First-principles data

[r2SCAN] monoclinic Ge1 S1 Sc4 Se2 in P2/m: elastic constant C44 = 71.6 GPa, elastic constant C55 = 70.9 GPa, elastic constant C66 = 59.6 GPa, elastic constant C15 = -18.5 GPa, elastic constant C25 = 18.7 GPa, elastic constant C35 = 1.0 GPa
[r²SCAN shifted to the HSE06 gap] Li4SrCu3F12 in Im-3: long-wavelength index of refraction = 1.49, ε∞ = 2.22, real refractive index (589 nm) = 1.50, Abbe value = 87, lowest photon energy with direct absorption coefficient α_dir ≥ 1 μm⁻¹ = 5.75 eV, calculated onset–gap separation (E_onset − E_gap) = 0.19 eV